DFT results

ScAl$_{3}$N$_{4}$ in Amm2 (+2% equibiaxial strain in (010)) was studied in HSE06, where its calculated E$_{g}$ equals 4.09 eV.